Calculated properties

| crystal | space group | system | theory | remark | result |
|---|---|---|---|---|---|
| K<sub>2</sub>S<sub>3</sub> | Cmc2<sub>1</sub> | (100) surface plane, slab thickness = 10.8 Å | DFT-LDA | - | CBM depth below vacuum 3.2 eV |
| ScHfAg | Pnma | (001) surface, 18.1 Å film | WC | doubtful: it includes the strain energy of another functional's geometry | surface energy σ 2.2 J/m2 |
| NiAs-type SnCu | - | - | mBEEF | - | N(E) within ~0.4 eV of E<sub>F</sub> 0.331 states/eV per atom |
| Zr4TaN4 | I4/m | - | HSE | - | N(E) within ~0.2 eV of E<sub>F</sub> 0.223 states/eV per atom |
| Bi2S3 | R-3c | (0001) surface, 12.4 Å film | SevenNet-l3i5 (machine-learned potential) | - | surface energy σ 0.3 J/m2 |
| SrScAs | P4/nmm | (100) surface plane, slab thickness = 6.4 Å | HSE | doubtful: it includes the strain energy of another functional's geometry | surface energy σ 0.8 J/m2 |
| CrMnSe4 | P2/m | - | HSE | - | magnetic moment 0.9 Bohr magnetons per atom |
| CaMg<sub>3</sub>Zn<sub>8</sub> | Cm | neutral Zn-site vacancy (site 3 of 4), 36-atom simulation cell | r²SCAN | - | average displacement of first-nearest-neighbor atoms away from the defect site -0.016 Å; largest displacement of a host atom 0.160 Å |
| Ti3W5 | C2/m | neutral C interstitial, 24-atom cell, Ti-rich | PET-OMat-S (machine-learned potential) | - | energy of formation -0.9 eV |
| La3AgSnS7 | P63 | Br substituting for S (site 3 of 3), 1 in 28 | GGA-PBEsol | - | energy of substitution 0.9 eV |
| WMoSeTe<sub>3</sub> | - | S at the Te position (site 1 of 3) in a sheet, 1/18 substitution | revTPSS | doubtful | CBM depth below vacuum 4.0 eV |
| Mg2Ga | P-62m | (10-10) surface, 20.1 Å film | HSE | - | calculated band gap 0.0 eV |